Simulation summary

According to optB88-vdW on rev-vdW-DF2 geometries, an ordered monolayer of the alcohol C18H38O (R-OH → RO* + H*, R = octadecyl, H* on a surface anion) on adsorbate-free monoclinic HfO<sub>2</sub>(001) surface (molecular coverage 3.79 nm⁻², 1 per periodic cell) (remark: this kind of calculation missed its lab check; such changes were mostly too negative) has a change in work function on coating (the step in the vacuum level, with no band bending) of -1.36 eV.

At the r²SCAN+rVV10 on rev-vdW-DF2 geometries level, an ordered monolayer of the silanetriol C12H25F3O3Si (O-H* + R-Si(OH)3 → O-Si(OH)2R* + H2O, R = 12,12,12-trifluorododecyl) on hydroxylated (0001) surface of α-quartz SiO<sub>2</sub> (geminal silanols, 9.7 OH/nm²) (molecular coverage 3.25 nm⁻², 2 per periodic cell) (remark: this kind of calculation missed its lab check; such changes were mostly too negative; the silanes aren't cross-linked) shows a change in work function on coating (the step in the vacuum level, with no band bending) of 1.35 eV.

According to optB88-vdW on rev-vdW-DF2 geometries, an ordered monolayer of the phosphonic acid C12H27O3P (R-PO(OH)2 → RPO3* + H2, R = dodecyl) on bare Cu(111) (4.55 molecules per nm², 1 per cell) (remark: this kind of calculation missed its lab check; such changes were mostly too negative; noisy by about 0.05 eV) has a change in work function on coating of -1.13 eV.

According to r²SCAN+rVV10 on rev-vdW-DF2 geometries, an ordered monolayer of the silanetriol C6H8O3Si (O-H* + R-Si(OH)3 → O-Si(OH)2R* + H2O, R = phenyl) on β-Si3N4(0001) with 6.0 OH and 6.0 NH per nm² (4 molecules per nm², 2 per cell) (remark: this kind of calculation missed its lab check; such changes were mostly too negative; the silanes aren't cross-linked) has a change in work function on coating (the step in the vacuum level, with no band bending) of -2.54 eV.

According to optB88-vdW on rev-vdW-DF2 geometries, an ordered monolayer of the alcohol C4H10O (R-OH → RO* + H*, R = butyl, H* on a surface anion) on clean anatase TiO<sub>2</sub>(101) surface (molecular coverage 2.58 nm⁻², 1 per periodic cell) (remark: this kind of calculation missed its lab check; such changes were mostly too negative; protons moved, so the layer isn't quite the equation's product) has a change in work function on coating (the step in the vacuum level, with no band bending) of -1.87 eV.

At the r²SCAN+rVV10 on rev-vdW-DF2 geometries level, an ordered monolayer of the phosphonic acid C4H11O3P (R-PO(OH)2 → RPO3* + H2, R = butyl) on clean tungsten (110) surface (molecular coverage 3.54 nm⁻², 1 per periodic cell) (remark: this kind of calculation missed its lab check; such changes were mostly too negative) shows a change in work function on coating of -1.62 eV.

According to r²SCAN+rVV10 on rev-vdW-DF2 geometries, an ordered monolayer of the amine C6H7N (R-NH2 → RNH2*, R = phenyl) on clean ruthenium (0001) surface (molecular coverage 3.17 nm⁻², 1 per periodic cell) (remark: this kind of calculation missed its lab check; such changes were mostly too negative) has a change in work function on coating of -2.09 eV.

According to rev-vdW-DF2, an ordered monolayer of the amine C12H27N (R-NH2 → RNH2*, R = dodecyl) on bare (111)-oriented Cu<sub>2</sub>O surface (molecular coverage 3.23 nm⁻², 1 per periodic cell) (remark: this kind of calculation missed its lab check; such changes were mostly too negative; a non-stoichiometric surface may be more stable; includes a rearrangement of the surface) has a change in work function on coating (the step in the vacuum level, with no band bending) of -2.45 eV.